Simulation summary

| Compound | Symmetry | System | Method | Remark | Adsorption energy of CH3 by r2SCAN [eV] |
|---|---|---|---|---|---|
| strontium zirconium nitride SrZr3N4 | I4/mmm | (100) surface plane | r²SCAN | - | -0.22 |
| lanthanum iridium germanide La2IrGe | P2_1/m | (10-1) surface plane | r²SCAN | - | -0.03 |
| nickel palladium sulfide NiPd3S4 | P4_2/m | - | r²SCAN | +0.20 eV on another face | 0.46 |
| Y6MnBi2 | P-62m | (0001) surface, slab: large | r²SCAN | - | -0.35 |
| barium palladium selenide BaPd2Se4 | P2_1/m | - | r²SCAN | - | 1.25 |
| tetragonal ZrAl3 | - | (114) surface plane, slab: large | r²SCAN | - | 0.20 |